Simulation summary

## As2BaCrNi (I-4m2), biaxial ε_∥ = +2.4%, (100) plane
DFT (PBEsol) results
mean density of states in a window of roughly ±0.2 eV centred on E_F: 0.522 states/eV per atom
spin polarization around the Fermi energy: 57.97 %
highest spin magnetic moment among all atomic sites: 2.123 μ_B
E_strain: 9.502 meV/atom
average in-plane stress (tensile positive): 3.099 GPa

## Al3Cu2 (P-3m1)
DFT-LDA results
min. optical phonon freq. at Γ (imag. as negative): 125.0 cm^-1

## Ta3Nb2W (Cmmm)
PET-MAD-S 1.6 (machine-learned potential) results
V/N: 17.8 A^3/atom

## F6NbZn (P312)
DFT-LDA results
V/N: 11.9 A^3/atom

## Rb2KTlCl4 (P2/m)
DFT-LDA results
formation energy: -1.85 eV atom⁻¹

## Hf2GeN (P63/mmc), +2.4% biaxial strain in the (0001) plane
DFT-LDA results
mean density of states in a window of roughly ±0.2 eV centred on E_F: 0.382 states/eV per atom
average in-plane stress (tensile positive): 5.072 GPa

## Ag3CuCl4 (I-42m), +3.6% biaxial strain in the (100) plane
DD-r2SCANH results
calculated minimum direct band gap: 3.064 eV

## C2InSeTi4 (P-6m2)
SevenNet-l3i5 (machine-learned potential) results
Hill shear modulus: 68.13 GPa
Young's modulus (Voigt–Reuss–Hill average): 175.8 GPa
c11: 237.7 GPa
c12: 92.06 GPa
c13: 87.30 GPa
c33: 250.9 GPa

## Ga2MgSe3Te (P1), +0.75% [010] uniaxial strain
SevenNet-0+D3(BJ) (machine-learned potential) results
V/N: 26.0 A^3/atom

## Hf2NbC3 (P-3m1), +1.6% uniaxial strain along [0001]
MACE-MPA-0 (machine-learned potential) results
remark: without LO-TO splitting
highest optical phonon frequency at Γ: 626 cm^-1

## barium zinc oxide (BaZnO2) (Cmcm), biaxial ε_∥ = +2%, (010) plane
DFT (PBEsol) results
min. optical phonon freq. at Γ (imag. as negative): 67.25 cm^-1
average electronic part of the relative permittivity: 4.585
n_avg (long-wavelength limit, mean over directions): 2.141

## CuP3Si2 (Imm2)
r2SCAN meta-GGA results
formation energy: -0.27 eV atom⁻¹